With ωB97M-V/SMD//B3LYP-D4, we obtain for the fifth transition state in the aqueous cleavage of the Ge-O bond of Ge(OH)F2-OSiH3 (a cluster model of SiGe's oxide) by F⁻ (3 further explicit waters, etchant at 1 mol/L, associative path; at this point: Ge-O breaks) a Ge-O Wiberg bond order (bond to the leaving group) of 0.08, an intrinsic atomic orbital charge on the central Ge of 1.83 e and an intrinsic atomic orbital charge on the leaving O of -0.90 e.

Calculations on the second transition state in the aqueous cleavage of the Ge-O bond of Ge(OH)3-OSiH3 (a cluster model of SiGe's oxide) by OH⁻ (4 further explicit waters, etchant at 1 mol/L, associative path; at this point: H transfer) with ωB97M-V/SMD//B3LYP-D4 yield a Ge-O Wiberg bond order (bond to the leaving group) of 0.60, an intrinsic atomic orbital charge on the central Ge of 1.71 e and an intrinsic atomic orbital charge on the leaving O of -1.02 e.

Calculations on the transition state in the aqueous cleavage of the Ge-O bond of Ge(SiH3)3-OH (a cluster model of SiGe) by water (3 further explicit waters, in pure water, direct path with no adduct; at this point: Ge-O forms, Ge-O breaks and 4 H transfers) with ωB97M-V/SMD//B3LYP-D4 yield a Ge-O Wiberg bond order (bond to the leaving group) of 0.27, an intrinsic atomic orbital charge on the central Ge of 0.24 e, an intrinsic atomic orbital charge on the leaving O of -0.73 e and a Ge-O Wiberg bond order (forming bond) of 0.36.

Calculations on the first transition state in the aqueous cleavage of the Ge-O bond of GeH(GeH3)2-OH (a cluster model of germanium) by OH⁻ (3 further explicit waters, etchant at 1 mol/L, associative path; at this point: Ge-O forms and H transfer) with ωB97M-V/SMD//B3LYP-D4 yield a Ge-O Wiberg bond order (bond to the leaving group) of 0.66, an intrinsic atomic orbital charge on the central Ge of 0.57 e, an intrinsic atomic orbital charge on the leaving O of -0.92 e and a Ge-O Wiberg bond order (forming bond) of 0.10.

With ωB97M-V/SMD//B3LYP-D4, we obtain for the second transition state in the aqueous cleavage of the Ge-O bond of Ge(OH)3-OSiH3 (a cluster model of SiGe's oxide) by HF (6 further explicit waters, etchant at 1 mol/L, associative path; at this point: 2 H transfers) a Ge-O Wiberg bond order (bond to the leaving group) of 0.43, an intrinsic atomic orbital charge on the central Ge of 1.77 e and an intrinsic atomic orbital charge on the leaving O of -0.90 e.

Calculations on the first transition structure for hydrolytic scission of the Ge-O bond of Ge(OH)3-OGe(OH)3, a molecular model of GeO2, in water (2 further explicit waters, in pure water, associative path; at this point: Ge-O forms) with ωB97M-V/SMD//B3LYP-D4 yield a Ge-O Wiberg bond order (bond to the leaving group) of 0.76, an intrinsic atomic orbital charge on the central Ge of 1.77 e, an intrinsic atomic orbital charge on the leaving O of -0.93 e and a Ge-O Wiberg bond order (forming bond) of 0.13.

With ωB97M-V/SMD//B3LYP-D4, we obtain for the third transition state in the aqueous cleavage of the Ge-O bond of Ge(OH)3-OSiH3 (a cluster model of SiGe's oxide) by acid hydrolysis with H3O⁺ (6 further explicit waters, etchant at 1 mol/L, associative path; at this point: Ge-O breaks and 2 H transfers) a Ge-O Wiberg bond order (bond to the leaving group) of 0.33, an intrinsic atomic orbital charge on the central Ge of 1.75 e and an intrinsic atomic orbital charge on the leaving O of -0.84 e.

Calculations on the first intermediate in the aqueous cleavage of the Ge-O bond of GeF3-OSi(OH)3 (a cluster model of a silicate of Ge) by HCl (3 further explicit waters, etchant at 1 mol/L, its parts already together, associative path; at this point: adduct) with ωB97M-V/SMD//B3LYP-D4 yield a Ge-O Wiberg bond order (bond to the leaving group) of 0.70, an intrinsic atomic orbital charge on the central Ge of 1.71 e, an intrinsic atomic orbital charge on the leaving O of -0.98 e and a Ge-Cl Wiberg bond order (new bond) of 0.85.

With ωB97M-V/SMD//B3LYP-D4, we obtain for the fourth transition state in the aqueous cleavage of the Ge-O bond of Ge(OH)3-OH by water (3 further explicit waters, in pure water, associative path; at this point: Ge-O breaks) a Ge-O Wiberg bond order (bond to the leaving group) of 0.17, an intrinsic atomic orbital charge on the central Ge of 1.76 e and an intrinsic atomic orbital charge on the leaving O of -0.76 e.